Simulation summary

SiC (P6₃mc), Al_Si at the Si core of the basal-plane 90° Shockley partial dislocation, 4H polytype, Burgers vector 1/3⟨1-100⟩, line along ⟨11-20⟩, glide plane (0001), core structure: glide set, with the single-period reconstruction, one defect per 12.3 Å of line / dielectric-dependent r2SCAN hybrid on r2SCAN geometries (remark: the same calculation in r2SCAN missed its lab check in Si) / defect–dislocation binding energy for q = -1, positive for attraction: 0.47 eV